{"compound": "B2 La4 N5", "space_group": "C2/m", "method": "DFT-r2SCAN", "B-site V_zz [×10²¹ V/m²]": 2.17, "η_Q(B)": 0.08, "unsigned quadrupole coupling constant (QCC) of B [MHz]": 2.13, "highest NQR transition frequency for B [MHz]": 1.07}
{"compound": "Bi1 Cl6 Fr1 Pb1", "space_group": "P312", "method": "DFT-HSE06", "calculated energy band gap [eV]": 4.46}
{"compound": "Ba1 Ga2 I8", "space_group": "C2/m", "method": "r2SCAN+rVV10", "average Bader volume per Ba atom [Å^3]": 31.0, "average Bader volume per Ga atom [Å^3]": 15.2, "average Bader volume per I atom [Å^3]": 51.0}
{"compound": "B8 Gd1 Th1", "space_group": "Cmmm", "method": "DFT-r2SCAN", "B–B nearest-neighbor distance [Å]": 1.65, "distance between the nearest gadolinium and boron atoms [Å]": 2.75, "distance between the nearest thorium and boron atoms [Å]": 2.77}